{"compound": "hafnium iron platinum silicide HfFePtSi2", "space_group": "I-4m2", "method": "HSE06", "calculated band gap Eg [eV]": 0.00}
{"compound": "LiVRhTl intermetallic", "space_group": "F-43m", "method": "sX-LDA", "calculated band gap Eg [eV]": 0.66}
{"compound": "SrCaGe4O10", "space_group": "P1", "method": "r2SCAN0", "calculated band gap Eg [eV]": 5.55}
{"compound": "cesium rubidium potassium antimonide Cs3RbK2Sb2", "space_group": "P3m1", "method": "HSE06", "calculated band gap Eg [eV]": 0.74}
{"compound": "carbon ditelluride", "space_group": "P4_2/mnm", "method": "optB86b-vdW", "calculated band gap Eg [eV]": 0.50}
{"compound": "Rb2AgF5", "space_group": "P4/mmm", "system": "-1.5% uniaxial strain along [100], other dimensions held", "method": "LDA", "calculated band gap Eg [eV]": 0.00}
{"compound": "Be2Sn2P3Sb", "space_group": "C2", "system": "on the lattice of Be2Sn2P3As", "method": "QSGW", "calculated band gap Eg [eV]": 0.91}
{"compound": "KSbF6", "space_group": "R-3", "system": "on the lattice of KUF6", "method": "HISS", "calculated band gap Eg [eV]": 9.01}
{"compound": "C18H16N2O4", "space_group": "P-1", "system": "(100)-plane biaxial strain: -1%", "method": "r2SCAN+D3(BJ)", "calculated band gap Eg [eV]": 2.74}
{"compound": "zinc chromium selenide Zn2CrSe4", "space_group": "P-42m", "method": "HSE06", "remark": "doubtful", "calculated band gap Eg [eV]": 0.65}
{"compound": "CdGeTeO6", "space_group": "P312", "method": "r2SCAN-L", "calculated band gap Eg [eV]": 2.20}
{"compound": "SrRhCoSnSi", "space_group": "Imm2", "method": "LDA", "calculated band gap Eg [eV]": 0.00}
{"compound": "carbon dioxide", "space_group": "P4_2/mnm", "system": "P = 2 GPa", "method": "HSE06+D3", "calculated band gap Eg [eV]": 8.42}
{"compound": "InSc2Al4N7", "space_group": "R3m", "system": "-1% biaxial strain in the (0001) plane", "method": "GW (G0W0@HSE06)", "calculated band gap Eg [eV]": 2.99}
{"compound": "stillwellite-type lead borophosphate", "system": "(10-10)-plane biaxial strain: +2.4%", "method": "B3PW91", "calculated band gap Eg [eV]": 6.18}
{"compound": "Ti2CrIr2CuGa2", "space_group": "Fmm2", "method": "r2SCAN", "calculated band gap Eg [eV]": 0.00}
{"compound": "wurtzite cadmium(II) oxide", "system": "+1% [11-20] uniaxial strain", "method": "HSE06", "calculated band gap Eg [eV]": 1.11, "observed": "unstrained CdO (Fm-3m): optical gap = 2.5 eV"}
{"compound": "B7N3P3As", "space_group": "Imm2", "system": "+1.6% [001] uniaxial strain", "method": "PBEsol", "calculated band gap Eg [eV]": 0.17}
{"compound": "RbIn2TiCl6", "space_group": "R3", "method": "MS-B86bl", "calculated band gap Eg [eV]": 0.00}
{"compound": "MgSc2Se2S2", "space_group": "C2", "method": "LDA", "calculated band gap Eg [eV]": 2.10}
{"compound": "YAuPd4", "space_group": "F-43m", "method": "HSE06", "calculated band gap Eg [eV]": 0.00}
{"compound": "LaCoSiP", "space_group": "P4/nmm", "system": "on the lattice of LaIrSiP", "method": "PBEsol", "calculated band gap Eg [eV]": 0.00}
{"compound": "Zr6SiSb2", "space_group": "P-62m", "method": "BEEF-vdW", "calculated band gap Eg [eV]": 0.00}
{"compound": "Cs4Tl4Te4SeS", "space_group": "P-1", "system": "(001)-plane biaxial strain: -2.25%", "method": "GAM", "calculated band gap Eg [eV]": 0.00}
{"compound": "Br3F", "space_group": "Cmc2_1", "system": "P = 2 GPa", "method": "HSE06+D3", "calculated band gap Eg [eV]": 2.67}
{"compound": "In4GaP4Bi", "space_group": "R3m", "system": "-2% biaxial strain in the (0001) plane", "method": "r2SCAN", "calculated band gap Eg [eV]": 0.00}
{"compound": "W2Co3Ni3 intermetallic", "space_group": "R32", "system": "(0001)-plane biaxial strain: +2.25%", "method": "WC", "calculated band gap Eg [eV]": 0.00}
{"compound": "ordered ScSi1.5Ge0.5", "space_group": "Pm", "method": "MGGAC", "calculated band gap Eg [eV]": 0.00}
{"compound": "La2STeH2", "space_group": "P-3m1", "method": "MVS", "calculated band gap Eg [eV]": 2.26}
{"compound": "PbSbNO2", "space_group": "P4/mmm", "method": "HSEsol", "calculated band gap Eg [eV]": 0.00}
{"compound": "sodium scandium silver chloride NaScAg2Cl6", "space_group": "R3", "system": "P = 3 GPa", "method": "HSE06", "calculated band gap Eg [eV]": 4.54}
{"compound": "Rh4NiPdZn6 intermetallic", "space_group": "I4/mmm", "method": "PBEsol", "calculated band gap Eg [eV]": 0.00}